DFT results

We ran HSE on a neutral H interstitial in Fr2CdSe2 in Ibam (30-atom cell) and found that its theoretical largest energy gap near the Fermi level is 1.581 eV, its theoretical HOMO-LUMO energy gap ΔE_HL is 1.581 eV, its M_tot per cell is 1 Bohr magnetons and its highest spin moment of any atom is 0.770 Bohr magnetons. When the (010) surface of CuSnSbSe3 in P21/m (10.0 Å film) is calculated with HSE (remark: doubtful: it includes the strain energy of another functional's geometry), the surface formation energy is 0.23 J m-2. When the (110) surface of Sc4PdGa3 in P4/mmm (7.0 Å film) is calculated with PET-OMat-S (machine-learned potential), the surface formation energy is 1.14 J m-2. When CrSi (chromium monosilicide) in P4/nmm is calculated with HSE, the N(E) within ~0.2 eV of E_F is 0.199 states/eV per atom and the average band velocity magnitude at E_F is 4.353 10⁵ m/s. We ran r²SCAN on CsBiH in P-1 and found that its theoretical VBM–CBM gap is 0.30 eV. We ran HISS on an Au_{Ag} center in Ba3Ag2 in R-3 (substituted fraction x = 1/12) and found that its N(E) within ~0.4 eV of E_F is 0.842 states/eV per atom. When In4Ga2Te3Se3 in Cm is calculated with HSE06+D3, the mean interlayer distance is 8.627 Å. We ran optB88-vdW on a sheet of PdN2O6 in P21/c (1 layer thick) and found that its theoretical smallest direct gap is 1.615 eV. We ran GGA-PBEsol on BaAgAlGaSn in C2 and found that its N(E) within ~0.4 eV of E_F is 0.372 states/eV per atom and its ΔE_mix vs. Imm2 BaAgAlGa2 and Imm2 BaAgAlSn2 is -11.85 meV/atom. We ran MACE-MPA-0 (machine-learned potential) on HfTi2Ru4Al in Pmmm and found that its E_f is -0.76 eV atom⁻¹. When the (110) surface of Mg2NbIr in F-43m (13.5 Å film) is calculated with GGA-PBEsol, the work function is 3.92 eV. When a Cd_{In} center (4-fold site) in Pd3In7 in Im-3m (substituted fraction x = 1/28) is calculated with r2SCAN+rVV10 (remark: doubtful: it includes the strain energy of another functional's geometry), the energy of substitution is 0.28 eV. We ran GW (G0W0@r2SCAN) on Mg2SbAsTe4Br2 in Cm and found that its theoretical VBM–CBM gap is 1.84 eV. We ran BEEF-vdW on the (100) facet of SrIn8 in I4/mmm (film thickness 19.6 Å) (remark: doubtful: the cells may differ in a second way, such as a distortion that only some of them made, so their differences needn't come from the stated change) and found that its N(E) within ~0.2 eV of E_F is 0.517 states/eV per atom. We ran rVV10 on a sheet of CaPS3 in R-3 (3 layers) and found that its cleavage energy is 0.30 J m-2. When a C_{N} center (6-fold site) in LiBa2Fe2N3 in C2/c (substituted fraction x = 1/12) is calculated with HSE, the M_tot per cell is 1 Bohr magnetons and the highest spin moment of any atom is 2.769 Bohr magnetons.